First-principles data

Compound, System, Functional, Bond length O-C [Å], Bond length O-Hf (to the surface) [Å], Height above the adsorbate-free surface's top heavy atom [Å]
"chlorinated monoclinic HfO₂(1̄11), with 2.3 terminal Cl and 6.9 bridging Cl per nm²", "O atom (bonded to C, and to Hf of the surface) of intact adsorbed HCOOH, areal coverage of 0.76 per square nanometer", r2SCAN+rVV10, 1.22, 2.32, 0.4